According to r2SCAN meta-GGA, Mg$_{3}$Pd$_{2}$Bi (#123) has a net magnetization of 0.00 μB per atom.
At the r²SCAN+rVV10 level, In4Ga3Se3 (P-3) shows a net magnetization of 0.00 μB per atom.
At the r²SCAN+rVV10 level, TlBiSe$_{2}$ (#166) shows a net magnetization of 0.00 μB per atom.
At the r2SCAN meta-GGA level, half-Heusler TiCoAs (#216) shows a net magnetization of 0.00 μB per atom.
At the r²SCAN+rVV10 level, Cs$_{3}$In$_{4}$Sb$_{4}$ (#139) shows a net magnetization of 0.00 μB per atom.
According to r²SCAN+rVV10, Cs2AgSbI6 (I4/m) has a net magnetization of 0.00 μB per atom.
At the r2SCAN meta-GGA level, LiBe$_{2}$F$_{5}$ (#4) shows a net magnetization of 0.00 μB per atom.
According to r2SCAN meta-GGA, NaTlO$_{2}$ (#166) has a net magnetization of 0.00 μB per atom.
According to r²SCAN+U, Ni$_{2}$MnGeO$_{6}$ (#146) has a net magnetization of 0.10 μB per atom.
According to HSE06 hybrid DFT, CaAgAs (#189) has a net magnetization of 0.00 μB per atom.
At the r²SCAN+D4 level, WMoSe4 (Pmm2) shows a net magnetization of 0.00 μB per atom.
According to r2SCAN meta-GGA, NaCdSb (#62) has a net magnetization of 0.00 μB per atom.
According to r²SCAN+U, LiGaF$_{4}$ (#65) has a net magnetization of 0.00 μB per atom.
According to r²SCAN+D4, SbOF (#146) has a net magnetization of 0.00 μB per atom.
At the r²SCAN+rVV10 level, BaZnH (#129) shows a net magnetization of 0.00 μB per atom.
According to r²SCAN+rVV10, Rb$_{2}$ZnO$_{2}$ (#63) has a net magnetization of 0.00 μB per atom.
According to r2SCAN meta-GGA, FeBe$_{3}$ (#194) has a net magnetization of 0.45 μB per atom.
According to r²SCAN+rVV10, β-LiAlSiO$_{4}$ (#181) has a net magnetization of 0.00 μB per atom.
At the r2SCAN meta-GGA level, Cu4Zn3Ga (Im-3m) shows a net magnetization of 0.00 μB per atom.
According to r²SCAN+rVV10, LiCaSb2 (P4/nmm) has a net magnetization of 0.00 μB per atom.
According to r2SCAN meta-GGA, Sr$_{5}$Hg$_{7}$Ti$_{12}$O$_{36}$ (#2) has a net magnetization of 0.00 μB per atom.
At the r²SCAN+rVV10 level, YAsS (#62) shows a net magnetization of 0.00 μB per atom.
According to HSE06 hybrid DFT, Ca$_{3}$Zr$_{2}$Ta$_{2}$O$_{12}$ (#146) has a net magnetization of 0.00 μB per atom.
According to r2SCAN meta-GGA, Sn (#225) has a net magnetization of 0.00 μB per atom.